DFT results

We ran r2SCAN+D4 on a sheet of BiInSe2Te in R3m (3 layers) (remark: doubtful) and found that its VBM depth below vacuum is 5.58 eV.
When a 2D sheet of GaS in #166 (1 layer thick) is calculated with PBE+D3(BJ), the E_f is -0.68 eV per atom.
We ran r2SCAN+rVV10 on a sheet of Sc2Te3 in R-3m (3 layers) and found that its VBM depth below vacuum is 5.49 eV.
When a neutral As vacancy in BeLiAs in #129 (48-atom supercell, elemental reference states) is calculated with PBE, the formation energy E_f is 3.34 eV.
We ran PET-OMAD-S+D3(BJ) (machine-learned potential) on Al2In3As5 in #44 and found that its VRH shear modulus G is 27.54 GPa, its Young's modulus E in the Hill approximation is 72.25 GPa, its Γ-point frequency of the computational cell's topmost phonon branch is 352.8 cm-1, its Poisson's ratio νH in the Hill approximation is 0.312, its empirical Vickers hardness estimate is 4.159 GPa and its longitudinal sound speed in the polycrystalline material is 4.439 km s⁻¹.
When Mn incorporated on the Fe sublattice in Fe2B in #140 (doped with 25% manganese) is calculated with r2SCAN, the D(E) averaged from about 0.4 eV below to about 0.4 eV above EF is 0.513 states/eV per atom, the spin polarization near EF is -25.93 %, the total spin moment per cell is 9.71 Bohr magnetons and the maximum spin magnetic moment on a single atom is 2.805 Bohr magnetons.
When the (100) surface of Al3P2As in Imm2 (7.8 Å film) is calculated with PBE+D3(BJ), the calculated minimum direct band gap is 1.599 eV.
We ran PBEsol on Pb2AuPdNa2 in #22 and found that its cell volume per atom is 22.8 Å^3/atom.
We ran PBEsol on HfTa3O8 in I4/mmm and found that its cell volume per atom is 10.2 Å^3/atom.
When the (11-20) surface of Si2CGe in R3m (10.1 Å film) is calculated with r2SCAN, the WF is 4.57 eV.
When a neutral Ge vacancy (site 1 of 2) in Ge5SiN8 in #82 (28-atom host supercell) is calculated with mBJ (remark: doubtful), the calculated largest spacing between adjacent energy levels near the Fermi level is 2.033 eV.
When the (001) epsilon-FeSi-type NiSi surface (slab thickness = 9.0 Å) is calculated with r2SCAN, the WF is 4.80 eV. Measurements on NiSi (Pnma) find a work function of 4.84 eV (approximate value).
When I incorporated on the S sublattice in In2SeS in #160 (1/7 substitution) is calculated with revPBE+D3(BJ), the calculated largest spacing between adjacent energy levels near the Fermi level is 0.480 eV and the calculated HOMO-LUMO energy gap ΔEHL is 0.000 eV.
We ran LDA on I incorporated on the Te sublattice (site 3 of 4) in V3WS4Te4 in #156 (doped with 6.25% iodine) and found that its D(E) averaged from about 0.4 eV below to about 0.4 eV above EF is 0.557 states/eV per atom, its spin polarization near EF is -25.65 %, its total spin moment per cell is 9.144 Bohr magnetons and its maximum spin magnetic moment on a single atom is 0.870 Bohr magnetons.
When the (110) IrRuGeSi surface in #99 (slab thickness = 4.1 Å) is calculated with r2SCAN, the D(E) averaged from about 0.2 eV below to about 0.2 eV above EF is 0.851 states/eV per atom.
When NaLi3AgCl3Br2 in Imm2 is calculated with PBEsol, the electron band mass is 0.42 m_0.